GAM run on Ga7NAs6 (R3m) (remark: doubtful: it includes the strain energy of another functional's geometry) finished: formation energy = -0.1 eV per atom
SevenNet-0 (machine-learned potential) run on orthorhombic Y4CoCuS2 (Amm2) finished: formation energy = -1.1 eV per atom
SevenNet-0 (machine-learned potential) run on tetragonal HfPd8 (I4/mmm) finished: formation energy = -0.5 eV per atom
WC run on Ga3In3P2Sb4 (Cm) (remark: doubtful: it includes the strain energy of another functional's geometry) finished: formation energy = -0.1 eV per atom